DFT results

DFT-r2SCAN run on Nb₃WCo₂Si₄ (C2) finished: average of the 15 shortest interatomic distances from the W site = 2.882 angstrom